First-principles data

[r2SCAN] Cr-Au compound CrAu₃ in No. 221: calculated energy gap = 0.00 eV
[r2SCAN+rVV10] ordered Mg₀.₂₅Hg₀.₂₅Zn₀.₅Se in No. 82: shallow-donor binding energy in the hydrogenic effective-mass approximation = 15.5 meV, donor Bohr radius = 42.9 angstrom, static dielectric constant for point-charge screening = 10.8
[r2SCAN+rVV10] Sc4TaN5 in Immm: V/N = 11.0 A^3/atom
[r2SCAN] Cd3BeSe4 in I-42m: shear elastic modulus = 21 GPa, modulus of elasticity = 57 GPa
[r2SCAN] Cu₂ZnSiTeSe₃ (011) surface in No. 1: surface energy σ = 0.38 J/m^2
[a fit to the RPA's screening (on r2SCAN's bands)] KSnO2 in P-1: inverse screening radius = 1.30 Å⁻¹
[the study of a defect (r2SCAN, against HSE06's band edges)] AgCuHgSnTe₄ in No. 82, Fe at an interstitial site (Feᵢ): E_form (mid-gap Fermi level, growth conditions favoring the defect) = 1.31 eV, interstitial formation energy at mid-gap (elemental reference) = 1.20 eV
[r2SCAN+rVV10] Bi₂₄IrTe₂₃Se₂₄ (110) surface in No. 8 (remark: perhaps lowered by a distortion): surface energy σ = 0.49 J/m^2
[the study of a defect (r2SCAN, against HSE06's band edges)] SiN₂ in No. 205, N-site O (O_N): E_form (mid-gap Fermi level, growth conditions favoring the defect) = 1.46 eV
[r2SCAN] Ca2MgO3 in P-3m1: calculated density = 3.45 g/cm^3, energy above the convex hull of competing phases = 80 meV/atom, E_coh per atom = 5.46 eV per atom
[a search for surface states (r2SCAN+rVV10)] sulvanite Cu₃NbS₄: calculated in-gap extent of unoccupied surface states below the bulk CBM = 0.22 eV, calculated extent of occupied surface states into the band gap = 0.00 eV, calculated total extent of surface states into the band gap = 0.22 eV
[r2SCAN] calcium yttrium beryllium oxide (CaY₂BeO₅) in No. 33: E_form = -3.50 eV per atom
[the study of doping limits (r2SCAN, against HSE06's band edges)] zinc beryllium telluride (ZnBe₃Te₄) in No. 121: EF − EV at the p-type doping limit = -0.81 eV, n-type doping limit below the conduction band minimum = 0.83 eV, larger of the n-type and p-type doping limits = 0.83 eV
[r2SCAN] K2MnO3 in Cmcm: net spin moment = 0.00 μB per atom
[r2SCAN+rVV10] ordered InSb₀.₇₅As₀.₂₅ in No. 121: calculated density = 5.67 g/cm^3, energy above the convex hull of competing phases = 8 meV/atom, E_coh per atom = 2.99 eV per atom
[r2SCAN+rVV10] ordered MgGeAs₁.₅P₀.₅ in No. 5: E_form = -0.35 eV per atom
[r2SCAN+rVV10] yttrium indium oxide (Y₄In₂O) in No. 139: V/N = 24.9 A^3/atom
[r2SCAN] Sb3Te2 in P-3m1: E_form = -0.08 eV per atom
[r2SCAN] delafossite CuAlO2 in R-3m, (01-12) surface: E_ads(H₂O) on a metal or metalloid ion = -0.82 eV, E_ads(NH₃) on a metal or metalloid ion = -1.04 eV, ΔΔE_ads(H₂O − NH₃) at a metal/metalloid ion site = 0.23 eV
[r2SCAN+rVV10] sodium indium telluride (NaInTe₂) in No. 72: calculated energy gap = 1.02 eV
[r2SCAN] hcp Tm in P63/mmc, (20-23) surface: surface energy σ = 1.17 J/m^2
[r2SCAN] hafnium rhenium oxide (Hf₁₅ReO₃₂) in No. 8: calculated density = 11.75 g/cm^3, energy above the convex hull of competing phases = 158 meV/atom, E_coh per atom = 7.55 eV per atom
[r2SCAN] Fe-Co compound Fe₂Co₃ in No. 139, O at an interstitial site (Oᵢ): ΔV_rel(O_i) = 10.5 Å3, M_tot(host cell + one O atom) − M_tot(host cell) = 0.87 μB
[r2SCAN] tungsten oxide (W₅₄O) in No. 115, treated as non-magnetic: E_form = 0.01 eV per atom